Q: What does HSE06 give for arsenic replacing tellurium (As(Te)) (next to 4 Cd) in trigonal MgCd2Te3 in P3m1 (1 in 12)?
A: The calculated gap between filled and empty levels is 0.000 eV.

Q: What does PBE+D3(BJ) give for the (001) surface plane of orthorhombic SnGe in Pmma (18.8 Å film, hydrogen-capped)?
A: The work function is 4.58 eV.

Task: estimate the LDA result for Zr4InGa in P-6m2.
Answer: energy of formation -0.40 eV/atom

Task: estimate the PBEsol result for PtZnGa2Al2 in R3m.
Answer: density of states within about 0.4 eV of the Fermi level 0.322 states/eV per atom

Task: estimate the WC result for HfTi3Si3Ge in Pm.
Answer: energy of formation -0.79 eV/atom

Task: estimate the vdW-DF result for a sheet of 3R-WS2 (3 layers) (remark: doubtful).
Answer: electron affinity 4.19 eV

Q: What does PET-OMat-S (machine-learned potential) give for tetragonal Nb2WCrN2 in P4mm?
A: The energy of formation is -0.68 eV/atom.

Q: What does rev-vdW-DF2 give for niobium replacing tungsten (Nb(W)) in hexagonal WMoTe4 in P-6m2 (1 in 4)?
A: The lattice constant a is 3.551 Å, the lattice constant c is 14.00 Å, the mean distance from the doped site to its 6 nearest neighbours is 2.786 Å and the change in volume per atom is 0.352 %.

Task: estimate the PBE result for Mg4ZnCdO6 in C2/m (remark: doubtful).
Answer: hole mass (harmonic mean over directions) 1.430 m_e

Task: estimate the LDA result for nitrogen replacing sulfur (N(S)) in trigonal Sn2SSe3 in P3m1 (1 in 4) (remark: doubtful: it includes the strain energy of another functional's geometry).
Answer: substitution energy 2.71 eV

Q: What does PBE give for the (11-20) surface plane of rhombohedral Sb (4.4 Å film)?
A: The density of states within about 0.2 eV of the Fermi level is 0.310 states/eV per atom.

Q: What does r2SCAN+D3(BJ) give for a sheet of monoclinic Sb4SeTe5 in C2/m (1 layer)?
A: The calculated smallest direct gap is 0.994 eV.